| compound | symmetry | case | method | remark | hole mass (harmonic mean over directions) [m_e] |
|---|---|---|---|---|---|
| HfZrBr8 | P2 | - | optB88-vdW | doubtful | 1.313 |
| GaS | P63mc | sheet, 3 layers | PBE+D3(BJ) | - | 4.727 |
| InGaS2 | R3m | - | r2SCAN+D3(BJ) | - | 0.351 |
| InS | P63/mmc | - | PBE+D3(BJ) | - | 0.260 |